Relaxed structures from a DFT study of MoCl adsorbed on Si-terminated Mo3Si(110) precovered with 5.9 Si per nm²

They can include metastable forms and reference structures, such as a clean host or a free molecule. Learned potentials proposed many of the starting structures, and made any amorphous part.

A slab (ClMo49Si32), relaxed in rev-vdW-DF2 with the first 32 atoms held:
82
Lattice="11.9807 0 0 -3.9936 11.2955 0 0 0 22.5" pbc="T T F"
Si 5.99 0 6
Si 9.984 1.412 6
Si 1.997 2.824 6
Si 5.99 4.236 6
Si -1.997 5.648 6
Si 1.997 7.06 6
Si 5.99 8.472 6
Si -1.997 9.884 6
Mo 0.499 0.706 6.865
Mo 3.494 0.706 6.865
Mo -0.499 3.53 6.865
Mo 8.486 3.53 6.865
Mo 4.493 6.354 6.865
Mo 7.488 6.354 6.865
Mo 0.499 9.178 6.865
Mo 3.494 9.178 6.865
Mo 7.987 0.706 7.729
Mo 5.99 2.118 7.729
Mo 3.994 3.53 7.729
Mo 1.997 4.942 7.729
Mo 0 6.354 7.729
Mo -1.997 7.766 7.729
Mo 7.987 9.178 7.729
Mo 5.99 10.589 7.729
Mo 1.498 2.118 8.594
Mo 10.483 2.118 8.594
Mo 6.489 4.942 8.594
Mo 9.485 4.942 8.594
Mo 2.496 7.766 8.594
Mo 5.491 7.766 8.594
Mo -1.498 10.589 8.594
Mo 1.498 10.589 8.594
Si 3.99 1.41 9.433
Si 7.99 2.833 9.415
Si 0.006 0.007 9.457
Si -0.004 4.232 9.458
Si 3.991 5.654 9.453
Si 7.989 7.047 9.453
Si 0 8.486 9.451
Si 3.995 9.876 9.452
Mo 9.46 0.661 10.297
Mo 6.519 0.75 10.301
Mo 5.455 3.483 10.307
Mo 2.528 3.572 10.306
Mo 1.444 6.308 10.319
Mo -1.466 6.4 10.3
Mo -2.527 9.138 10.305
Mo 6.536 9.217 10.313
Mo 2.009 0.715 11.143
Mo 0.007 2.122 11.134
Mo 9.985 3.523 11.14
Mo 5.993 6.359 11.138
Mo 3.992 7.761 11.143
Mo 1.996 9.167 11.134
Mo 7.979 4.923 11.166
Mo 0.02 10.613 11.164
Mo 4.471 2.038 12.141
Mo 7.569 2.201 12.072
Mo 0.45 4.837 12.121
Mo 3.464 5.041 12.079
Mo 8.441 7.707 12.095
Mo -0.448 7.835 12.085
Mo 4.508 10.499 12.074
Mo 7.519 10.69 12.099
Si -1.912 5.764 12.74
Si 6.159 0.048 12.773
Si 9.959 1.335 12.785
Si 2.047 2.899 12.783
Si 5.805 4.204 12.776
Si 1.9 6.984 12.788
Si 6.075 8.558 12.786
Si -2.082 9.786 12.751
Si 7.317 6.082 13.637
Si 4.816 6.553 13.633
Si 3.169 8.995 13.634
Si 0.651 9.481 13.643
Si 3.404 0.356 13.691
Si 0.939 0.834 13.655
Si -1.033 3.44 13.691
Si 8.469 3.9 13.721
Mo 6.21 2.152 14.159
Cl 6.562 1.34 16.29

A slab (ClMo49Si32), relaxed in rev-vdW-DF2 with the first 32 atoms held:
82
Lattice="11.9807 0 0 -3.9936 11.2955 0 0 0 22.5" pbc="T T F"
Si 5.99 0 6
Si 9.984 1.412 6
Si 1.997 2.824 6
Si 5.99 4.236 6
Si -1.997 5.648 6
Si 1.997 7.06 6
Si 5.99 8.472 6
Si -1.997 9.884 6
Mo 0.499 0.706 6.865
Mo 3.494 0.706 6.865
Mo -0.499 3.53 6.865
Mo 8.486 3.53 6.865
Mo 4.493 6.354 6.865
Mo 7.488 6.354 6.865
Mo 0.499 9.178 6.865
Mo 3.494 9.178 6.865
Mo 7.987 0.706 7.729
Mo 5.99 2.118 7.729
Mo 3.994 3.53 7.729
Mo 1.997 4.942 7.729
Mo 0 6.354 7.729
Mo -1.997 7.766 7.729
Mo 7.987 9.178 7.729
Mo 5.99 10.589 7.729
Mo 1.498 2.118 8.594
Mo 10.483 2.118 8.594
Mo 6.489 4.942 8.594
Mo 9.485 4.942 8.594
Mo 2.496 7.766 8.594
Mo 5.491 7.766 8.594
Mo -1.498 10.589 8.594
Mo 1.498 10.589 8.594
Si 3.985 1.406 9.438
Si 7.994 2.825 9.437
Si -0.003 0.007 9.454
Si 0.007 4.23 9.456
Si 3.999 5.644 9.457
Si 7.963 7.048 9.457
Si 0.035 8.488 9.473
Si 3.978 9.885 9.466
Mo 9.45 0.63 10.325
Mo 6.538 0.742 10.288
Mo 5.437 3.493 10.284
Mo 2.536 3.604 10.328
Mo 1.489 6.325 10.317
Mo -1.453 6.41 10.279
Mo -2.539 9.121 10.28
Mo 6.502 9.211 10.313
Mo 1.995 0.699 11.133
Mo 9.991 3.532 11.132
Mo 7.991 4.94 11.146
Mo 4.015 7.762 11.062
Mo 0.002 2.115 11.161
Mo 5.984 6.335 11.218
Mo 0.003 10.582 11.154
Mo 2.028 9.175 11.284
Mo 4.391 2.046 12.044
Mo 7.591 2.191 12.043
Mo 0.493 4.863 12.087
Mo 8.439 7.688 12.077
Mo -0.465 7.832 12.086
Mo 7.49 10.673 12.09
Mo 3.591 5.065 12.19
Mo 4.381 10.471 12.182
Si 6.036 0.29 12.739
Si 5.945 3.959 12.717
Si -1.861 5.755 12.718
Si -2.149 9.766 12.715
Si 9.898 1.285 12.781
Si 2.081 2.956 12.781
Si 1.879 6.962 12.794
Si 6.105 8.578 12.771
Si 3.24 0.465 13.618
Si 0.797 0.922 13.637
Si -0.799 3.321 13.64
Si 8.71 3.798 13.624
Si 7.622 5.973 13.678
Si 0.276 9.574 13.681
Mo 3.997 7.868 13.813
Si 5.265 5.757 14.002
Si 2.624 9.821 14.094
Cl 4.801 8.083 16.034

A slab (ClMo49Si32), relaxed in rev-vdW-DF2 with the first 32 atoms held:
82
Lattice="11.9807 0 0 -3.9936 11.2955 0 0 0 22.5" pbc="T T F"
Si 5.99 0 6
Si 9.984 1.412 6
Si 1.997 2.824 6
Si 5.99 4.236 6
Si -1.997 5.648 6
Si 1.997 7.06 6
Si 5.99 8.472 6
Si -1.997 9.884 6
Mo 0.499 0.706 6.865
Mo 3.494 0.706 6.865
Mo -0.499 3.53 6.865
Mo 8.486 3.53 6.865
Mo 4.493 6.354 6.865
Mo 7.488 6.354 6.865
Mo 0.499 9.178 6.865
Mo 3.494 9.178 6.865
Mo 7.987 0.706 7.729
Mo 5.99 2.118 7.729
Mo 3.994 3.53 7.729
Mo 1.997 4.942 7.729
Mo 0 6.354 7.729
Mo -1.997 7.766 7.729
Mo 7.987 9.178 7.729
Mo 5.99 10.589 7.729
Mo 1.498 2.118 8.594
Mo 10.483 2.118 8.594
Mo 6.489 4.942 8.594
Mo 9.485 4.942 8.594
Mo 2.496 7.766 8.594
Mo 5.491 7.766 8.594
Mo -1.498 10.589 8.594
Mo 1.498 10.589 8.594
Si 0.007 0.003 9.437
Si 3.992 1.414 9.449
Si -0.012 4.235 9.437
Si 4.004 5.654 9.444
Si 7.981 2.827 9.459
Si 7.993 7.055 9.454
Si 0.017 8.478 9.476
Si 3.956 9.861 9.479
Mo 9.44 0.646 10.277
Mo 6.499 0.727 10.324
Mo 5.453 3.456 10.321
Mo 2.547 3.568 10.281
Mo 1.448 6.314 10.287
Mo -1.457 6.432 10.328
Mo -2.502 9.139 10.317
Mo 6.537 9.231 10.285
Mo 1.978 0.721 11.142
Mo -0.009 2.119 11.14
Mo 9.973 3.525 11.141
Mo 5.995 6.361 11.136
Mo -0.017 10.612 11.089
Mo 7.99 4.948 11.157
Mo 3.99 7.768 11.159
Mo 1.957 9.178 11.296
Mo 0.396 4.857 12.043
Mo 7.499 2.187 12.087
Mo 3.603 4.991 12.056
Mo 8.491 7.7 12.097
Mo 4.468 10.511 12.086
Mo 7.553 10.661 12.072
Mo 4.385 1.987 12.152
Mo -0.378 7.884 12.209
Si 9.848 1.295 12.713
Si 2.042 3.067 12.712
Si 1.969 6.743 12.727
Si 6.143 8.588 12.721
Si 6.118 0.088 12.814
Si 5.912 4.086 12.773
Si -1.906 5.78 12.78
Si -2.063 9.803 12.787
Si -0.757 3.288 13.637
Si 8.724 3.784 13.64
Si 7.235 6.104 13.631
Si 4.777 6.585 13.613
Si 0.318 1.107 13.679
Si 3.716 8.775 13.685
Si 2.676 1.098 13.809
Mo 0.107 10.401 13.882
Si 1.384 8.408 14.17
Cl -0.094 10.816 16.184

A slab (ClMo49Si32), relaxed in rev-vdW-DF2 with the first 32 atoms held:
82
Lattice="11.9807 0 0 -3.9936 11.2955 0 0 0 22.5" pbc="T T F"
Si 5.99 0 6
Si 9.984 1.412 6
Si 1.997 2.824 6
Si 5.99 4.236 6
Si -1.997 5.648 6
Si 1.997 7.06 6
Si 5.99 8.472 6
Si -1.997 9.884 6
Mo 0.499 0.706 6.865
Mo 3.494 0.706 6.865
Mo -0.499 3.53 6.865
Mo 8.486 3.53 6.865
Mo 4.493 6.354 6.865
Mo 7.488 6.354 6.865
Mo 0.499 9.178 6.865
Mo 3.494 9.178 6.865
Mo 7.987 0.706 7.729
Mo 5.99 2.118 7.729
Mo 3.994 3.53 7.729
Mo 1.997 4.942 7.729
Mo 0 6.354 7.729
Mo -1.997 7.766 7.729
Mo 7.987 9.178 7.729
Mo 5.99 10.589 7.729
Mo 1.498 2.118 8.594
Mo 10.483 2.118 8.594
Mo 6.489 4.942 8.594
Mo 9.485 4.942 8.594
Mo 2.496 7.766 8.594
Mo 5.491 7.766 8.594
Mo -1.498 10.589 8.594
Mo 1.498 10.589 8.594
Si 0.01 0.007 9.444
Si 4 5.651 9.437
Si 7.986 7.062 9.449
Si 3.982 9.883 9.436
Si 4 1.407 9.454
Si 8.004 2.83 9.476
Si -0.038 4.213 9.48
Si -0.006 8.475 9.459
Mo 9.435 0.667 10.287
Mo 6.53 0.784 10.328
Mo 5.485 3.492 10.317
Mo 2.543 3.583 10.285
Mo 1.453 6.294 10.277
Mo -1.488 6.375 10.324
Mo -2.533 9.105 10.321
Mo 6.54 9.216 10.281
Mo 2.002 0.714 11.135
Mo 7.97 4.964 11.089
Mo 5.971 6.369 11.143
Mo 3.984 7.767 11.14
Mo 1.986 9.173 11.141
Mo -0.004 2.12 11.159
Mo 0.003 10.596 11.157
Mo 9.944 3.53 11.296
Mo 4.39 10.504 12.043
Mo 4.498 2.052 12.097
Mo 0.474 4.864 12.086
Mo 3.559 5.013 12.071
Mo -0.489 7.835 12.087
Mo 7.596 10.64 12.056
Mo 7.608 2.236 12.208
Mo 8.379 7.636 12.152
Si 9.956 1.095 12.727
Si 2.149 2.94 12.721
Si 1.861 6.943 12.713
Si 6.036 8.716 12.713
Si 6.082 0.131 12.78
Si 5.924 4.155 12.788
Si -1.87 5.735 12.813
Si -2.075 9.735 12.773
Si 3.238 0.459 13.631
Si 0.782 0.94 13.612
Si 3.238 8.935 13.637
Si 0.74 9.43 13.639
Si -0.28 3.129 13.685
Si 4.312 6.755 13.677
Si 6.67 6.747 13.81
Mo 8.095 4.755 13.883
Si 9.37 2.76 14.171
Cl 7.919 5.179 16.184

A slab (ClMo49Si32), relaxed in rev-vdW-DF2 with the first 32 atoms held:
82
Lattice="11.9807 0 0 -3.9936 11.2955 0 0 0 22.5" pbc="T T F"
Si 5.99 0 6
Si 9.984 1.412 6
Si 1.997 2.824 6
Si 5.99 4.236 6
Si -1.997 5.648 6
Si 1.997 7.06 6
Si 5.99 8.472 6
Si -1.997 9.884 6
Mo 0.499 0.706 6.865
Mo 3.494 0.706 6.865
Mo -0.499 3.53 6.865
Mo 8.486 3.53 6.865
Mo 4.493 6.354 6.865
Mo 7.488 6.354 6.865
Mo 0.499 9.178 6.865
Mo 3.494 9.178 6.865
Mo 7.987 0.706 7.729
Mo 5.99 2.118 7.729
Mo 3.994 3.53 7.729
Mo 1.997 4.942 7.729
Mo 0 6.354 7.729
Mo -1.997 7.766 7.729
Mo 7.987 9.178 7.729
Mo 5.99 10.589 7.729
Mo 1.498 2.118 8.594
Mo 10.483 2.118 8.594
Mo 6.489 4.942 8.594
Mo 9.485 4.942 8.594
Mo 2.496 7.766 8.594
Mo 5.491 7.766 8.594
Mo -1.498 10.589 8.594
Mo 1.498 10.589 8.594
Si -0.001 4.232 9.433
Si 0.007 8.477 9.415
Si 0.005 0.008 9.457
Si 3.991 1.407 9.458
Si 8.001 2.829 9.451
Si 4 5.648 9.453
Si 7.979 7.059 9.452
Si 3.981 9.881 9.453
Mo 9.458 0.663 10.305
Mo 6.523 0.752 10.3
Mo 5.465 3.464 10.319
Mo 2.525 3.574 10.306
Mo 1.465 6.304 10.307
Mo -1.466 6.396 10.301
Mo -2.53 9.139 10.297
Mo 6.511 9.234 10.313
Mo 1.998 0.714 11.134
Mo 0.004 2.132 11.142
Mo 7.977 4.938 11.134
Mo 5.986 6.351 11.143
Mo 3.997 7.77 11.138
Mo -0.007 10.588 11.14
Mo 9.999 3.556 11.165
Mo 1.982 9.164 11.166
Mo 4.41 2.036 12.122
Mo 7.536 2.189 12.085
Mo 0.43 4.893 12.14
Mo 3.597 4.946 12.08
Mo 8.395 7.749 12.073
Mo -0.448 7.868 12.072
Mo 4.452 10.528 12.096
Mo 7.572 10.653 12.099
Si 6.072 0.119 12.74
Si 9.92 1.299 12.751
Si 2.051 2.895 12.783
Si 5.95 4.119 12.788
Si -2.008 5.821 12.773
Si 2.027 6.874 12.775
Si 6.043 8.58 12.786
Si -2.06 9.834 12.785
Si 8.719 3.775 13.643
Si 7.422 5.987 13.634
Si 4.572 6.726 13.634
Si 3.294 8.925 13.638
Si 3.586 0.173 13.692
Si 0.47 1.165 13.656
Si -0.801 3.329 13.691
Si 0.853 9.284 13.72
Mo -0.041 6.573 14.16
Cl -0.917 6.66 16.292
